First-principles data

- Ca2N (dicalcium nitride) (space group R-3m): r2SCAN+D4 density of states within about 0.2 eV of the Fermi energy 0.270 states/eV per atom, mean carrier speed at the Fermi energy 5.139 10⁵ m/s
- Ga3PAs2 (space group Imm2), (100)-oriented surface, 7.9 Å film: HSE06@PBE ionization potential 5.46 eV
- SnSi3C4 (space group P3m1), As_C center (site 1 of 4), under -1.5% of biaxial strain in the (0001) plane (on the ordered crystal's own axes), 1 in 16: PBE+D3(BJ) (remark: doubtful: it includes the strain energy of another functional's geometry) substitutional energy 3.65 eV
- CoNiSi4 (space group P4/mmm), (101) surface, 12.4 Å film: PW91 electron work function 4.95 eV
- C15 Mg2La (space group Fd-3m): r²SCAN density of states within about 0.4 eV of the Fermi energy 0.877 states/eV per atom
- RuAu4 (space group R-3m), under +1.5% of biaxial strain in the (0001) plane ({111} on the underlying cubic axes): r²SCAN density of states within about 0.4 eV of the Fermi energy 0.519 states/eV per atom, DOS spin polarization near E_F -20.21 %, max. atomic spin moment m_s 1.513 μB
- InGaAl2SbAs3 (space group Pm): PBEsol ρ_calc 4.735 g/cm3, mean NN distance 2.523 angstrom, a-axis lattice constant 7.230 angstrom, length of lattice vector b 4.157 angstrom, unit cell dimension c 7.231 angstrom, cell angle beta (conventional cell) 109.2 deg
- Al4HfZrC5 (space group Cm), Si substituting for C (site 5 of 5), 1 in 15: rev-vdW-DF2 (remark: doubtful: it includes the strain energy of another functional's geometry) substitutional energy 1.69 eV
- SbGa2P2As (space group Imm2), (100) surface, 3.9 Å film: PBE mean NN distance 2.390 angstrom, slab thickness between the outermost nuclei 2.551 angstrom, shortest interatomic distance 2.310 angstrom
- SnGe5 (space group P3m1), neutral Ge vacancy (site 5 of 5), 24-atom cell: LAK density of states within about 0.4 eV of the Fermi energy 0.189 states/eV per atom
- 3R-molybdenum disulfide, freestanding sheet, 2 layers: LDA (remark: doubtful) CBM depth below vacuum 4.43 eV [lab value: MoS2 (P63/mmc): electron affinity = 4 eV]
- Nb4Zn3Al6Si3 (space group Pmm2): PBEsol cell volume per atom 15.0 Å³/atom
- MnP-type nickel monosilicide (space group Pnma), Ga_Si center, under -0.5% of biaxial strain in the (001) plane, 12.5% Ga: PBEsol a-axis lattice constant 5.113 angstrom, length of lattice vector b 3.299 angstrom, unit cell dimension c 5.635 angstrom, mean dopant–neighbour distance over the 8 closest atoms 2.468 angstrom, relative change in mean atomic volume 1.072 %
- Li2AlInTe4 (space group I-4): HSE06 (remark: doubtful: it includes the strain energy of another functional's geometry) mixing enthalpy with respect to I-42d LiInTe2 and I-42d LiAlTe2 -0.883 meV atom⁻¹
- β-silicon nitride (space group P6_3/m), (0001)-oriented surface, 4.4 Å film: LDA ionization potential 6.12 eV
- Hf2Ta3 (space group C2/m), (001)-oriented surface, 8.7 Å film: PBE electron work function 3.56 eV
- Pb2AlTaO6 (space group P4/mmm), neutral O vacancy (next to 2 Ta), 30-atom cell: PBE mean outward NN displacement Δr around the defect 0.037 angstrom, largest displacement magnitude among host-lattice atoms 0.111 angstrom
- Tl3AsSe2S (space group Cm): PBEsol hole conductivity effective mass (directional harmonic mean) 0.286 m_e, mixing enthalpy with respect to R3m Tl3AsSe3 and R3m Tl3AsS3 1.942 meV atom⁻¹
- PAsO4 (space group Pnma), freestanding sheet, 1 layer: rev-vdW-DF2 CBM depth below vacuum 4.61 eV
- Ge3H, sheet, with Br for the outermost H: PBEsol ionization potential 5.42 eV
- HfSSe (space group P3m1), freestanding sheet, 2 layers: LDA calculated E_gap 0.43 eV
- NaLaTi2O6 (sodium lanthanum titanate) (space group I-42m), (100)-oriented surface, 8.2 Å film: PBE mean NN distance 1.997 angstrom, slab thickness between the outermost nuclei 7.441 angstrom, shortest interatomic distance 1.775 angstrom
- zinc-blende ZnS (space group F-43m): HSE06 calculated E_gap 3.24 eV [lab value: band gap = 3.8 eV (zincblende, direct)]
- In4AsN3 (space group P-43m): SCAN (remark: doubtful: it includes the strain energy of another functional's geometry) mixing enthalpy with respect to F-43m InAs and F-43m InN 186.4 meV atom⁻¹